First-principles data

[LDA (SIESTA, on a learned potential's structure, single-ζ)] Σ3 (110) twist grain boundary in Cu with C at interstitial site 2: specific resistance γ_R = 0.502 fΩ m²
[r²SCAN (CP2K, on a learned potential's structure, mesh ang: 28, transmission mesh ang: 130)] Σ9(114) grain boundary in Mo with S at interstitial site 2: specific resistance γ_R = 1.109 fΩ m²
[LDA (CP2K, unrelaxed, basis: double-ζ polarised, mesh ang: 28, reach ang: 12, transmission mesh ang: 130)] Σ = 11 (332) boundary in molybdenum: specific resistance γ_R = 0.889 fΩ m²
[r²SCAN (our DFT code, on a learned potential's structure)] a Σ5 twist (100) grain boundary in Cu with O in hole 2: specific resistance γ_R = 0.516 fΩ m²
[LDA (CP2K, on a learned potential's structure, grid ry: 600, mesh ang: 28, transmission mesh ang: 130)] Cl-doped Ir Σ19(331) grain boundary (large-volume substitutional site): specific resistance γ_R = 0.781 fΩ m²
[LDA (CP2K, on a learned potential's structure)] a (10-12) grain boundary in Ru with O for its roomy atom: specific resistance γ_R = 0.621 fΩ m²
[r²SCAN (our DFT code, on a learned potential's structure, lead ang: 30, mesh ang: 30, transmission mesh ang: 130)] a Σ3(111) grain boundary in W with F in hole 1: specific resistance γ_R = 1.586 fΩ m²
[LDA (CP2K, on a learned potential's structure, mesh ang: 28, transmission mesh ang: 130)] a Σ11(332) grain boundary in Cu with S in hole 1 and C in hole 3 and its roomy atom taken out and S for its tight atom: specific resistance γ_R = 1.032 fΩ m²
[r²SCAN (CP2K, on a learned potential's structure, mesh ang: 28, transmission mesh ang: 130)] a (21-30) grain boundary in Ru with S in hole 1 and O in hole 3: specific resistance γ_R = 1.131 fΩ m²
[r²SCAN (our DFT code, on a learned potential's structure, cutoff ev: 500, lead ang: 26, mesh ang: 28, transmission mesh ang: 130)] a Σ13(510) grain boundary in Cu with its roomy atom taken out and S for its tight atom: specific resistance γ_R = 0.525 fΩ m²
[r²SCAN (our DFT code, on a learned potential's structure, cutoff ev: 520, mesh ang: 30, transmission mesh ang: 130)] Cu Σ13(320) GB + C_i (site 1) + O_i (site 3) + C_Cu (loose site): specific resistance γ_R = 1.701 fΩ m²
[LDA (CP2K, on a learned potential's structure)] Ru (20-21) grain boundary with C segregated to interstitial sites 1 and 2: specific resistance γ_R = 0.838 fΩ m²